wet-etch intermediate for breaking the W-N bond of WO₂(OH)-NHWO₂OH (cluster model for the oxidised surface of W nitride) with aqueous HCl, 3 further explicit waters, etchant at 1 mol/L, its parts already together, a path on which the metal first binds the new group; at this point: with the bond whole and a new group other than water on the metal
functional: B3LYP-D4/C-PCM
W–N distance to the leaving group: 2.102 Å
W–Cl bond distance (new bond): 2.398 Å
new bond–leaving group bond angle: 154 °